DFT results

When ZrTiSb (I4/mmm) is calculated with r2SCAN meta-GGA, the bulk modulus B is 119 GPa. We ran r2SCAN+U on Ba3MnO5 (I4/mcm) and found that its bulk modulus B is 79 GPa. When AuGeSi (Amm2) is calculated with r2SCAN meta-GGA, the bulk modulus B is 73 GPa. When GdCuPb (No. 194) is calculated with r2SCAN meta-GGA, the bulk modulus B is 73 GPa. When SrGe3Se4 (No. 6) is calculated with r2SCAN+rVV10, the bulk modulus B is 38 GPa. When MnCo3 (No. 123) is calculated with r2SCAN meta-GGA, the bulk modulus B is 175 GPa. We ran r2SCAN meta-GGA on ScNbO4 (No. 65) and found that its bulk modulus B is 203 GPa. We ran r2SCAN meta-GGA on DyCoSi (No. 62) and found that its bulk modulus B is 96 GPa. We ran r2SCAN meta-GGA on HfTiZn (No. 107) and found that its bulk modulus B is 119 GPa. We ran r2SCAN meta-GGA on MnFeCo2 (No. 123) and found that its bulk modulus B is 205 GPa. When Nb2CSb MAX phase (No. 194) is calculated with r2SCAN meta-GGA, the bulk modulus B is 179 GPa. When C4H6O6 (P-1) is calculated with r2SCAN+rVV10, the bulk modulus B is 28 GPa. When Ta3Nb4 (No. 139) is calculated with r2SCAN meta-GGA, the bulk modulus B is 187 GPa. When Ti3RhIrIn3 (No. 174) is calculated with r2SCAN meta-GGA, the bulk modulus B is 142 GPa. We ran r2SCAN meta-GGA on La6Al2SiS14 (No. 143) and found that its bulk modulus B is 62 GPa. We ran r2SCAN meta-GGA on Al(IO3)3 (No. 173) and found that its bulk modulus B is 40 GPa. When ZnSeO4 (No. 82) is calculated with r2SCAN meta-GGA, the bulk modulus B is 18 GPa. When Sr2NiZn3 (No. 25) is calculated with r2SCAN meta-GGA, the bulk modulus B is 44 GPa. When ScHfZrAl (No. 47) is calculated with r2SCAN meta-GGA, the bulk modulus B is 92 GPa. When La2CoGaO6 (No. 148) is calculated with r2SCAN+U, the bulk modulus B is 195 GPa. When Mn5Al (No. 12) is calculated with r2SCAN meta-GGA, the bulk modulus B is 74 GPa. When La2Au3Zn4Ga (No. 115) is calculated with r2SCAN meta-GGA, the bulk modulus B is 91 GPa. We ran r2SCAN meta-GGA on Ni6GaAl (No. 123) and found that its bulk modulus B is 203 GPa. We ran r2SCAN+U on CrMoF6 (R-3) and found that its bulk modulus B is 32 GPa.